Ti₂Nb₂MoNi [No. 99] was studied in PBEsol, where its bulk modulus K equals 176 GPa. Within r2SCAN, ordered Li₂Zn₀.₅Cd₀.₅GeS₄ [No. 38] is found to have an alloy formation enthalpy from the I4̄2m parent compounds Li₂CdGeS₄ and Li₂ZnGeS₄ of 5.821 meV atom⁻¹. CrMn2Co [P4/mmm] was studied in PBEsol+SOC (remark: doubtful), where its near-Fermi-level density of states (DOS, window half-width ≈ 0.2 eV) equals 0.463 states/eV per atom, its highest spin moment of any atom equals 2.339 μ_B and its largest orbital moment magnitude on any atom equals 0.062 μ_B. La₂AuCu₄Si₃ [No. 21] was studied in r2SCAN, where its unit cell dimension a equals 5.954 angstrom, its b-axis length equals 5.981 angstrom and its unit-cell edge length c equals 9.922 angstrom. Within rev-vdW-DF2, Sc₄PdAu₂Ga [No. 166] is found to have a near-Fermi-level density of states (DOS, window half-width ≈ 0.4 eV) of 0.779 states/eV per atom. The In_Mn defect in Y₂MnSe₄ [No. 141] (1-in-4 replacement) was studied in PBEsol+DMFT, where its largest paramagnetic-state d-shell local moment at long times equals 4.818 μ_B and its instantaneous d-shell moment (maximum over sites) equals 4.837 μ_B. Within PBEsol, the Pb_Sb defect (7-fold site) in Ba₅Sb₄ [No. 14] (1-in-16 replacement) is found to have a substitutional energy of 1.79 eV. Within PBEsol, the (112̄0) Ca₃InO surface [No. 194] (6.8 Å thick film) is found to have a near-Fermi-level density of states (DOS, window half-width ≈ 0.2 eV) of 0.664 states/eV per atom. Within HSE06, IrCo₂Pt [No. 166] is found to have a theoretical bandgap of 0.00 eV. Within HSE06, the (010) LaNbO₄ surface [No. 13] (17.0 Å thick film) is found to have an electron affinity of 2.81 eV. The As_S defect (site 2 of 3) in Ba₂Sn₃S₈ [No. 12] (1-in-16 replacement) was studied in r2SCAN, where its substitutional energy equals 2.00 eV. The v_O[0] defect (5-fold site) in Ca₅Bi₃O₁₂ [No. 189] (40-site supercell, all Δμ = 0 relative to the elemental phases) was studied in WC (remark: doubtful: it includes the strain energy of another functional's geometry), where its formation enthalpy equals 1.98 eV. Within MACE-MPA-0+D3(BJ) (machine-learned potential), the (010) AgCdGaTe₃ surface [No. 8] (8.9 Å thick film) is found to have a surface energy σ of 0.35 J m-2. Within r2SCAN, the Se_Te defect in NaAu₃TiTe₄ [No. 215] (1-in-16 replacement) is found to have a unit cell dimension a of 6.461 angstrom, a mean dopant-site bond length (CN = 5) of 2.650 angstrom and a volumetric strain based on volume per atom of -1.112 %. the (100) ordered Cd₀.₆Hg₀.₄S₀.₈Te₀.₂ surface [No. 44] (8.5 Å thick film) was studied in PBEsol, where its electron affinity equals 4.54 eV. Pt substituting for Au in BaAu3Ga2 [P6/mmm] (1 in 18) was studied in PBEsol, where its substitutional energy equals -0.50 eV. Within PET-OMAD-S (machine-learned potential), Ir₃Rh₂ [No. 139] is found to have a V/N of 13.8 A^3/atom. Within r2SCAN, the Pt_S[0] defect (site 1 of 4) in a sheet of SnPt₃S₈ (36-site supercell, all Δμ = 0 relative to the elemental phases) is found to have a formation enthalpy of 2.08 eV. Within r2SCAN, Ni₃Cu₇ [No. 12] is found to have a heat of formation of 0.04 eV per atom. Nb₄B₂SnS [No. 187] was studied in r2SCAN (remark: doubtful: the average over energy may be far from the value at the Fermi level itself, and can even change the other way), where its near-Fermi-level density of states (DOS, window half-width ≈ 0.4 eV) equals 0.380 states/eV per atom. An isolated sheet of TaMnTe₂ was studied in HSE06 (remark: doubtful), where its work function Φ equals 4.34 eV. MgZrNi2Bi2 [I-42d] was studied in PBEsol+DMFT, where its theoretical bandgap equals 0.00 eV. In2S2Se [C2/c] was studied in PET-OMAD-S (machine-learned potential), where its bulk modulus K equals 72 GPa. Within PBEsol, the Sb_Ta defect in Ta₄N₅ [No. 87] (25% Sb substitution) is found to have a near-Fermi-level density of states (DOS, window half-width ≈ 0.4 eV) of 0.280 states/eV per atom.